Computed values

Within DFT-LDA, wurtzite-structure GaN with 16.7% of its cation sites occupied by Lu ((0001) film at +1% biaxial strain, one quasi-random Ga40Lu8N48 cell, single domain) (remark: not checked against measurements) is found to have a 33 component of the piezoelectric stress tensor e of 1.52 C/m², a 31 component of the piezoelectric stress tensor e of -0.48 C/m², a 15 component of the piezoelectric stress tensor e of -0.26 C/m² and an e31,f of -1.11 C/m².

vacancy-compensated Mg-doped Pca2₁ HfO2, Mg on 3.12% of cation sites and vacancies on 1.56% of O sites ((111) film at +3% biaxial strain, one quasi-random Hf31MgO63 cell, single domain, axis 1 the long one and 3 along the polarization as counted from fluorite) was studied in GGA-PBEsol (remark: not checked against measurements; functionals disagree widely), where its 33 component of the piezoelectric stress tensor e equals -1.42 C/m².

Within r2SCAN+rVV10, polar orthorhombic (Pca21) HfO2 with La on 6.25% of the cation sites and compensating vacancies on 1.56% of the O sites ((001) film at +1% biaxial strain, one quasi-random Hf30La2O63 cell, single domain, axis 1 the long one and 3 along the polarization as counted from fluorite) (remark: not checked against measurements) is found to have a 33 component of the piezoelectric stress tensor e of -1.74 C/m², a 31 component of the piezoelectric stress tensor e of -2.20 C/m², a 32 component of the piezoelectric stress tensor e of -1.65 C/m², a 15 component of the piezoelectric stress tensor e of -0.48 C/m² and a 24 component of the piezoelectric stress tensor e of 0.48 C/m².

Within r2SCAN+rVV10, Pca2_1 ZrO2:Ta with 12.5% Ta and 3.12% charge-compensating vacancies, both on the cation sublattice (stress-free, one quasi-random Zr27Ta4O64 cell, single domain, axis 1 the long one and 3 along the polarization as counted from fluorite) (remark: not checked against measurements) is found to have a 33 component of the piezoelectric stress tensor e of -1.91 C/m², a 31 component of the piezoelectric stress tensor e of -1.94 C/m², a 32 component of the piezoelectric stress tensor e of -1.92 C/m², a 15 component of the piezoelectric stress tensor e of -0.25 C/m² and a 24 component of the piezoelectric stress tensor e of 0.84 C/m².

vacancy-compensated Ca-doped Pca2₁ ZrO2, Ca on 3.12% of cation sites and vacancies on 1.56% of O sites ((001) film at +1% biaxial strain, one quasi-random Zr31CaO63 cell, single domain, axis 1 the long one and 3 along the polarization as counted from fluorite) was studied in r2SCAN meta-GGA (remark: not checked against measurements), where its 33 component of the piezoelectric stress tensor e equals -1.62 C/m², its 31 component of the piezoelectric stress tensor e equals -2.28 C/m², its 32 component of the piezoelectric stress tensor e equals -1.96 C/m², its 15 component of the piezoelectric stress tensor e equals -0.41 C/m² and its 24 component of the piezoelectric stress tensor e equals 0.61 C/m².

Within GGA-PBEsol, wurtzite AlN with charge-compensating vacancies on 4.17% of cation sites and 4.17% of N sites (stress-free, Al46N46 cell, single domain) is found to have a 33 component of the piezoelectric stress tensor e of 1.57 C/m², a 31 component of the piezoelectric stress tensor e of -0.57 C/m², a 15 component of the piezoelectric stress tensor e of -0.27 C/m² and an e31,f of -1.10 C/m².

polar orthorhombic (Pca21) HfO2 with Nb on 12.5% of the cation sites and N on 6.25% of the anion sites (stress-free, one quasi-random Hf28Nb4O60N4 cell, single domain, axis 1 the long one and 3 along the polarization as counted from fluorite) was studied in DFT-LDA (remark: not checked against measurements), where its 33 component of the piezoelectric stress tensor e equals -1.26 C/m², its 31 component of the piezoelectric stress tensor e equals -1.40 C/m², its 32 component of the piezoelectric stress tensor e equals -1.36 C/m², its 15 component of the piezoelectric stress tensor e equals -0.28 C/m² and its 24 component of the piezoelectric stress tensor e equals 0.72 C/m².

Within r2SCAN meta-GGA, polar orthorhombic (Pca21) HfO2 with Be on 3.12% of the cation sites and compensating vacancies on 1.56% of the O sites ((001) film at +2% biaxial strain, one quasi-random Hf31BeO63 cell, single domain, axis 1 the long one and 3 along the polarization as counted from fluorite) (remark: not checked against measurements) is found to have a 33 component of the piezoelectric stress tensor e of -2.39 C/m², a 31 component of the piezoelectric stress tensor e of -3.46 C/m², a 32 component of the piezoelectric stress tensor e of -1.99 C/m², a 15 component of the piezoelectric stress tensor e of -0.58 C/m² and a 24 component of the piezoelectric stress tensor e of 0.28 C/m².

Within DFT-LDA, polar orthorhombic (Pca21) ZrO2 with La on 6.25% of the cation sites and compensating vacancies on 1.56% of the O sites, with the dopants filling adjacent cation planes in turn, normal to the polar phase's c axis (stress-free, Zr30La2O63 cell, single domain, axis 1 the long one and 3 along the polarization as counted from fluorite) (remark: not checked against measurements) is found to have a 33 component of the piezoelectric stress tensor e of -1.98 C/m², a 31 component of the piezoelectric stress tensor e of -0.97 C/m², a 32 component of the piezoelectric stress tensor e of -2.15 C/m², a 15 component of the piezoelectric stress tensor e of -0.15 C/m² and a 24 component of the piezoelectric stress tensor e of 0.75 C/m².

Within GGA-PBEsol, wurtzite-structure Al0.75Sc0.25N with 2.08% of its cation sites occupied by La (stress-free, one quasi-random Al35Sc12LaN48 cell, single domain) (remark: not checked against measurements) is found to have a 33 component of the piezoelectric stress tensor e of 2.34 C/m², a 31 component of the piezoelectric stress tensor e of -0.72 C/m², a 15 component of the piezoelectric stress tensor e of -0.35 C/m² and an e31,f of -2.02 C/m².

Within r2SCAN+rVV10, polar orthorhombic (Pca21) HfO2 with Al on 12.5% of the cation sites and compensating vacancies on 3.12% of the O sites (stress-free, one quasi-random Hf28Al4O62 cell, single domain, axis 1 the long one and 3 along the polarization as counted from fluorite) (remark: not checked against measurements; a more distorted form of the stress-free polar phase is lower) is found to have a 33 component of the piezoelectric stress tensor e of -2.44 C/m², a 31 component of the piezoelectric stress tensor e of -2.36 C/m², a 32 component of the piezoelectric stress tensor e of -1.68 C/m², a 15 component of the piezoelectric stress tensor e of -0.22 C/m² and a 24 component of the piezoelectric stress tensor e of 0.46 C/m².

wurtzite-structure Al0.75Sc0.25N with 16.7% of its cation sites occupied by Ga ((0001) film at -1% biaxial strain, one quasi-random Al28Sc12Ga8N48 cell, single domain) was studied in r2SCAN meta-GGA (remark: not checked against measurements), where its 33 component of the piezoelectric stress tensor e equals 1.66 C/m², its 31 component of the piezoelectric stress tensor e equals -0.68 C/m², its 15 component of the piezoelectric stress tensor e equals -0.33 C/m² and its e31,f equals -1.42 C/m².

Within r2SCAN meta-GGA, wurtzite GaN alloyed with Ca and Nb at 33.3% and 16.7% of the cation sites, respectively (stress-free, one quasi-random Ga24Ca16Nb8N48 cell, single domain) (remark: not checked against measurements; functionals disagree widely) is found to have a 33 component of the piezoelectric stress tensor e of 0.51 C/m².

polar orthorhombic (Pca21) Hf0.5Zr0.5O2 with Sc on 6.25% of the cation sites and compensating vacancies on 1.56% of the O sites (stress-free, one quasi-random Hf15Zr15Sc2O63 cell, single domain, axis 1 the long one and 3 along the polarization as counted from fluorite) was studied in DFT-LDA (remark: not checked against measurements), where its 33 component of the piezoelectric stress tensor e equals -1.43 C/m², its 31 component of the piezoelectric stress tensor e equals -0.95 C/m², its 32 component of the piezoelectric stress tensor e equals -1.40 C/m², its 15 component of the piezoelectric stress tensor e equals -0.12 C/m² and its 24 component of the piezoelectric stress tensor e equals 0.74 C/m².

Within DFT-LDA, polar orthorhombic (Pca21) ZrO2 ((001) film at +3% biaxial strain, single domain, axis 1 the long one and 3 along the polarization as counted from fluorite) (remark: not checked against measurements) is found to have a 33 component of the piezoelectric stress tensor e of -2.62 C/m², a 31 component of the piezoelectric stress tensor e of -2.96 C/m², a 32 component of the piezoelectric stress tensor e of -2.20 C/m², a 15 component of the piezoelectric stress tensor e of -0.61 C/m² and a 24 component of the piezoelectric stress tensor e of 0.53 C/m².

vacancy-compensated Al-doped Pca2₁ HfO2, Al on 6.25% of cation sites and vacancies on 1.56% of O sites ((111) film at -2% biaxial strain, one quasi-random Hf30Al2O63 cell, single domain, axis 1 the long one and 3 along the polarization as counted from fluorite) was studied in DFT-LDA (remark: not checked against measurements; the polar phase is strongly distorted), where its 33 component of the piezoelectric stress tensor e equals -0.95 C/m², its 31 component of the piezoelectric stress tensor e equals 1.80 C/m², its 32 component of the piezoelectric stress tensor e equals -1.75 C/m², its 15 component of the piezoelectric stress tensor e equals 0.32 C/m² and its 24 component of the piezoelectric stress tensor e equals 3.63 C/m².

FE o-phase ZrO2 (Pca2_1) containing clusters of adjacent substitutional Y atoms (12.5% of cations) and compensating O vacancies (3.12% of O sites) (stress-free, Zr28Y4O62 cell, single domain, axis 1 the long one and 3 along the polarization as counted from fluorite) was studied in r2SCAN meta-GGA (remark: not checked against measurements; the polar phase is strongly distorted), where its 33 component of the piezoelectric stress tensor e equals -0.05 C/m², its 31 component of the piezoelectric stress tensor e equals -0.57 C/m², its 32 component of the piezoelectric stress tensor e equals -1.04 C/m², its 15 component of the piezoelectric stress tensor e equals 0.12 C/m² and its 24 component of the piezoelectric stress tensor e equals 0.87 C/m².

Within DFT-LDA, Pca2₁ Hf0.5Zr0.5O2 with 6.25% Ti on the cation sites ((111) film at +1% biaxial strain, one quasi-random Hf15Zr15Ti2O64 cell, single domain, axis 1 the long one and 3 along the polarization as counted from fluorite) (remark: not checked against measurements) is found to have a 33 component of the piezoelectric stress tensor e of -1.83 C/m², a 31 component of the piezoelectric stress tensor e of -2.28 C/m², a 32 component of the piezoelectric stress tensor e of -1.97 C/m², a 15 component of the piezoelectric stress tensor e of -0.41 C/m² and a 24 component of the piezoelectric stress tensor e of 0.74 C/m².

Within GGA-PBEsol, wurtzite-structure AlN with 16.7% of its cation sites occupied by Y ((0001) film at -1% biaxial strain, one quasi-random Al40Y8N48 cell, single domain) (remark: not checked against measurements) is found to have a 33 component of the piezoelectric stress tensor e of 1.68 C/m², a 31 component of the piezoelectric stress tensor e of -0.81 C/m², a 15 component of the piezoelectric stress tensor e of -0.49 C/m² and an e31,f of -1.52 C/m².

Within DFT-LDA, wurtzite Al0.67Sc0.33N with substitutional Ti (8.33% of cations) and substitutional C (8.33% of anions) (stress-free, one quasi-random Al28Sc16Ti4C4N44 cell, single domain) (remark: not checked against measurements) is found to have a 33 component of the piezoelectric stress tensor e of 3.37 C/m², a 31 component of the piezoelectric stress tensor e of -0.84 C/m², a 15 component of the piezoelectric stress tensor e of -0.19 C/m² and an e31,f of -3.90 C/m².

wurtzite GaN with Nd on 16.7% of the cation sites (stress-free, one quasi-random Ga40Nd8N48 cell, single domain) was studied in DFT-LDA (remark: not checked against measurements), where its 33 component of the piezoelectric stress tensor e equals 1.13 C/m², its 31 component of the piezoelectric stress tensor e equals -0.59 C/m², its 15 component of the piezoelectric stress tensor e equals -0.42 C/m² and its e31,f equals -1.02 C/m².

vacancy-compensated Ba-doped Pca2₁ HfO2, Ba on 3.12% of cation sites and vacancies on 1.56% of O sites ((111) film at +1% biaxial strain, one quasi-random Hf31BaO63 cell, single domain, axis 1 the long one and 3 along the polarization as counted from fluorite) was studied in r2SCAN+rVV10 (remark: not checked against measurements), where its 33 component of the piezoelectric stress tensor e equals -1.36 C/m², its 31 component of the piezoelectric stress tensor e equals -1.91 C/m², its 32 component of the piezoelectric stress tensor e equals -1.64 C/m², its 15 component of the piezoelectric stress tensor e equals -0.34 C/m² and its 24 component of the piezoelectric stress tensor e equals 0.52 C/m².

O-deficient orthorhombic Pca2_1 HfO2 with uncompensated vacancies on 1.56% of the O sites (stress-free, Hf32O63 cell, single domain, axis 1 the long one and 3 along the polarization as counted from fluorite) was studied in HSE06 hybrid DFT (remark: not checked against measurements), where its 33 component of the piezoelectric stress tensor e equals -1.39 C/m², its 31 component of the piezoelectric stress tensor e equals -1.75 C/m², its 32 component of the piezoelectric stress tensor e equals -1.38 C/m², its 15 component of the piezoelectric stress tensor e equals -0.28 C/m² and its 24 component of the piezoelectric stress tensor e equals 0.54 C/m².

Within r2SCAN+rVV10, polar orthorhombic Hf0.5Zr0.5O2 with both Si substitution (6.25% of cation sites) and uncompensated O-site vacancies (3.12% of O sites) (stress-free, one quasi-random Hf15Zr15Si2O62 cell, single domain, axis 1 the long one and 3 along the polarization as counted from fluorite) (remark: not checked against measurements; the polar phase is strongly distorted; functionals disagree widely) is found to have a 33 component of the piezoelectric stress tensor e of -1.47 C/m².

Within GGA-PBEsol, wurtzite-structure Al0.67Sc0.33N with 8.33% of its cation sites occupied by Y ((0001) film at -3% biaxial strain, one quasi-random Al28Sc16Y4N48 cell, single domain) (remark: not checked against measurements) is found to have a 33 component of the piezoelectric stress tensor e of 1.86 C/m², a 31 component of the piezoelectric stress tensor e of -0.70 C/m², a 15 component of the piezoelectric stress tensor e of -0.53 C/m² and an e31,f of -1.71 C/m².

wurtzite-structure AlN with 25% of its cation sites occupied by In (stress-free, one quasi-random Al36In12N48 cell, single domain) was studied in r2SCAN meta-GGA (remark: not checked against measurements), where its 33 component of the piezoelectric stress tensor e equals 1.30 C/m², its 31 component of the piezoelectric stress tensor e equals -0.58 C/m², its 15 component of the piezoelectric stress tensor e equals -0.35 C/m² and its e31,f equals -0.97 C/m².

wurtzite GaN alloyed with Be and Ge at 8.33% and 8.33% of the cation sites, respectively (stress-free, one quasi-random Ga40Be4Ge4N48 cell, single domain) was studied in HSE06 hybrid DFT (remark: not checked against measurements), where its 33 component of the piezoelectric stress tensor e equals 0.64 C/m², its 31 component of the piezoelectric stress tensor e equals -0.38 C/m², its 15 component of the piezoelectric stress tensor e equals -0.25 C/m² and its e31,f equals -0.53 C/m².

(Mg, Zr)-codoped wurtzite AlN (12.5% and 12.5% of cation sites, respectively) with the dopants ordered into continuous columns parallel to c (stress-free, Al36Mg6Zr6N48 cell, single domain) was studied in GGA-PBEsol (remark: not checked against measurements), where its 33 component of the piezoelectric stress tensor e equals 2.09 C/m², its 31 component of the piezoelectric stress tensor e equals -0.75 C/m², its 15 component of the piezoelectric stress tensor e equals -0.31 C/m² and its e31,f equals -1.65 C/m².

Within r2SCAN meta-GGA, wurtzite GaN alloyed with Mg and Ti at 16.7% and 16.7% of the cation sites, respectively ((0001) film at 0% biaxial strain, one quasi-random Ga32Mg8Ti8N48 cell, single domain) (remark: not checked against measurements) is found to have a 33 component of the piezoelectric stress tensor e of 1.07 C/m², a 31 component of the piezoelectric stress tensor e of -0.40 C/m², a 15 component of the piezoelectric stress tensor e of -0.21 C/m² and an e31,f of -0.80 C/m².

Within DFT-LDA, vacancy-compensated Y-doped Pca2₁ ZrO2, Y on 6.25% of cation sites and vacancies on 1.56% of O sites ((111) film at +1% biaxial strain, one quasi-random Zr30Y2O63 cell, single domain, axis 1 the long one and 3 along the polarization as counted from fluorite) (remark: not checked against measurements) is found to have a 33 component of the piezoelectric stress tensor e of -1.36 C/m², a 31 component of the piezoelectric stress tensor e of -0.79 C/m², a 32 component of the piezoelectric stress tensor e of -1.56 C/m², a 15 component of the piezoelectric stress tensor e of -0.09 C/m² and a 24 component of the piezoelectric stress tensor e of 0.82 C/m².

cation-deficient wurtzite Al0.75Sc0.25N with 6.25% of cation sites vacant to compensate Hf on 18.8% of cation sites (stress-free, one quasi-random Al24Sc12Hf9N48 cell, single domain) was studied in r2SCAN+rVV10 (remark: not checked against measurements), where its 33 component of the piezoelectric stress tensor e equals 4.30 C/m², its 31 component of the piezoelectric stress tensor e equals -0.76 C/m², its 15 component of the piezoelectric stress tensor e equals -0.03 C/m² and its e31,f equals -4.44 C/m².

Within DFT-LDA, In-doped wurtzite AlN with In on 8.33% of cation sites, filling adjacent (0001) planes one after another (stress-free, Al44In4N48 cell, single domain) (remark: not checked against measurements) is found to have a 33 component of the piezoelectric stress tensor e of 1.54 C/m², a 31 component of the piezoelectric stress tensor e of -0.64 C/m², a 15 component of the piezoelectric stress tensor e of -0.39 C/m² and an e31,f of -1.11 C/m².